r2SCAN predicts that intermetallic Zr2CdIn3 (Cmmm) has an atomic volume of 22 Å³ per atom.

r2SCAN+rVV10 with HSE06 band edges gives P-3c1 Mg4Nb2O9 (0001) on P-3m1 CaMg2N2 (0001) a valence-band offset (film minus the substrate) of -3.83 eV and a conduction-band offset (film minus the substrate) of -1.89 eV.

r2SCAN+rVV10 predicts that an Au (111)/WO3 (010) stack (remark: this method failed a lab check: a work of adhesion's change between two substrates) has a W_sep of 0.400 J m⁻², a work of adhesion (capped at twice the metal surface energy) of 0.401 J m⁻² and a contact angle of 132 deg.

r2SCAN+rVV10 with HSE06 band edges gives Pm-3m RbAu(100) on F-43m GaAs(100), fit 2 a valence-band offset (film minus the substrate) of 0.290 eV and a conduction-band offset (film minus the substrate) of -0.836 eV.

r2SCAN+rVV10 gives Pm-3m ZrRu (110) on top of Pnnm CrB4 (001) a W_sep of 4.96 J m⁻², a d_min (film–substrate) of 2.24 angstrom and a work function of the film minus that of the substrate of -0.576 eV.

r2SCAN+rVV10 with HSE06 band edges predicts that F-43m GaAs (110) on Fm-3m Mg2Si (111) has a valence-band offset (film minus the substrate) of -0.375 eV and a conduction-band offset (film minus the substrate) of 0.394 eV.

HSE06 with spin–orbit coupling predicts that the AlxGa1−xN (x = 0.75)/In0.0625Al0.6875Ga0.25N heterojunction, strained to GaN (0001) has a conduction-band offset (second layer minus the first layer) of -0.319 eV, a computed bandgap of the first layer of 4.54 eV and a computed bandgap of the second layer of 4.21 eV.

r2SCAN+rVV10 with HSE06 band edges gives P-62m Pd2Si(10-10) on F-43m SiC(110) (remark: this method failed a lab check: a barrier's change between two metals on one substrate) an n-SBH of 0.589 eV and a p-SBH of 1.63 eV.